First-principles data

1. trigonal PdRu (No. 164), SL with (m, n) = (2, 2): DFT-HSE06 V/N 14.0 Å³/atom